Calculated properties

1. Cr2ZnO4 (No. 227): LDA spin magnetic moment of Cr 2.20 μB